Computed values

Ge3Si (P21/m), (010) surface, 11.8 Å film, hydrogen-capped | DFT-PBEsol | surface energy relative to the bulk and H2 molecules 0.295 J/m²
Zr2BN (Cmcm), (001) surface, 6.4 Å film | DFT-r2SCAN | surface energy 2.57 J/m²
Sr2Pt4Ga3As (C222) | r2SCAN+rVV10 (remark: doubtful: the cells may differ in a second way, such as a distortion that only some of them made, so their differences needn't come from the stated change) | density of states within about 0.4 eV of the Fermi level 0.365 states/eV per atom
WIrRh, (010) film, about 9 Å thick, orientation given in the ordered crystal's axes, with cobalt in place of the outermost iridium | DFT-PBEsol | mean distance to the nearest neighbour 2.552 Å | height between the outermost atoms 6.431 Å | distance from a replaced site to the nearest atom of the rest of the film 2.518 Å
Hf<sub>2</sub>InC (R3m, #160) | r2SCAN-L (remark: doubtful: it includes the strain energy of another functional's geometry) | formation energy -0.76 eV per atom
Rb2KNaPb4Sb4 (Cm) | BEEF-vdW (remark: doubtful: it includes the strain energy of another functional's geometry) | formation energy -0.26 eV per atom
Ba<sub>5</sub>As<sub>2</sub> (C2/c, #15), strontium atom occupying a barium lattice site (4-fold site), Sr doping level: 5% | optB88-vdW | density of states within about 0.4 eV of the Fermi level 0.949 states/eV per atom
FeNi<sub>6</sub>(11-20) slab (R-3, #148), film 9.8 angstroms in thickness | DFT-r2SCAN | surface energy 2.63 J/m²